DFT results

gamma′-Fe4C, (111)-layered antiferromagnetic order by PBE (remark: doubtful) => N(E) within ~0.4 eV of E_F 1.249 states/eV per atom
Ga2Pt4MnRe (R-3m) by PET-OMat-S (machine-learned potential) => lowest optical phonon frequency at Γ (imaginary shown as negative) 33.26 cm^-1
Fe3Mn (C2/m), under biaxial strain of -1% in the (001) plane by MEAM (force field) => volume per atom 11.8 Å^3/atom
GeSi7C8 (Cm) by TPSS (remark: doubtful) => average electron effective mass 0.34 mₑ
CdI2-type PdTe2, P = 1.5 GPa by PBEsol => unit-cell parameter a 4.015 Å, c lattice constant 5.029 Å, D_calc 8.553 g/cm3, ⟨d_NN⟩ 2.688 Å, smallest first-neighbour distance of palladium 2.688 Å, maximum distance from Pd to its first-shell neighbors 2.688 Å; vs measured: PdTe2 (Cd(OH)2 (C6) type, P-3m1) at ambient pressure: density = 8.3 g/cm³ (single crystal, X-ray density); PdTe2 (CdI2 type, P-3m1) at ambient pressure: a = 4.036, c = 5.128 Å
CdGeTeSe (P-6m2) by rev-vdW-DF2 => unit-cell parameter a 4.713 Å, c lattice constant 14.41 Å, D_calc 4.690 g/cm3, ⟨d_NN⟩ 2.737 Å
AlCuLi6 (P-6m2) by LDA => N(E) within ~0.2 eV of E_F 0.375 states/eV per atom
ordered Mg0.75Zn0.25O (Pm-3m) by PET-OMAD-S (machine-learned potential) (remark: without LO-TO splitting) => top zone-centre optical mode 521 cm^-1
chalcopyrite InAgSe2 (I-42d), under biaxial strain of +1% in the (001) plane by PET-OMat-S (machine-learned potential) => ΔE vs. the undeformed cell 0.720 meV atom⁻¹, average in-plane normal stress (+ tensile, − compressive) 0.403 GPa
CuAsBr2I2 (P2/m), P = 1.5 GPa by PBE+D3(BJ) => volume per atom 26.9 Å^3/atom
Pb2Fe2LaCe (P4mm) by PET-OMat-S (machine-learned potential) => G_VRH 17.94 GPa, Young's modulus (Voigt–Reuss–Hill average) 47.81 GPa, c11 98.30 GPa, c12 18.79 GPa, c13 24.95 GPa, c33 94.48 GPa
ZnAg2SiH8 (P3m1) by r2SCAN => volume per atom 14.2 Å^3/atom
Ni3Zr (Pm-3m) by LDA => longitudinal sound speed in the polycrystalline material 5.921 km/s, polycrystalline shear wave velocity 2.921 km/s, Debye temperature (elastic) 424.0 K
Zn2HfGe (P4/mmm) by LDA => ΔH_f -0.36 eV per atom
NaLaZr2O6 (Fm-3m) by PBEsol => volume per atom 13.8 Å^3/atom
Sr4SiIBr3 (P-43m) by PET-OMat-S (machine-learned potential) (remark: without LO-TO splitting) => top zone-centre optical mode 214 cm^-1